formula  symmetry  method  result
SbI3Br2Cl6  P-1  r2SCAN+rVV10 shifted to the HSE06 gap  refractive index at long wavelengths 2.18; electronic permittivity 4.74; refractive index at 589 nm 2.42; birefringence at long wavelengths 0.617; birefringence at 589 nm 0.870; onset of direct absorption at 1 per μm 2.19 eV
C8H20I4N2O2Pb  C2/c  r2SCAN+rVV10 shifted to the HSE06 gap  refractive index at long wavelengths 2.01; electronic permittivity 4.03; refractive index at 589 nm 2.18; birefringence at long wavelengths 0.124; birefringence at 589 nm 0.270; onset of direct absorption at 1 per μm 2.49 eV
LaMgSi  C2/m  DFT-r2SCAN  mean interband ε2 from 800 to 2500 nm 27
BaPdGa  C2/m  DFT-r2SCAN  permittivity at 633 nm (ε1) -9.2; permittivity at 633 nm (ε2) 12
ordered ZnIn0.5Ga0.5  Cmcm  DFT-r2SCAN  states at the Fermi level 0.32 per eV per atom
Tl3MnPu2Se6  C2/m  r2SCAN+rVV10  states at the Fermi level 0.27 per eV per atom
Cu2CdSnSe2S2  C2  DFT-r2SCAN  elastic constant (C46) -1.2 GPa
Ni3Cu2Si2  R-3m  DFT-r2SCAN  colour CIELAB (L*) 76; colour CIELAB (a*) -3; colour CIELAB (b*) 6; colour CIELAB (C*) 7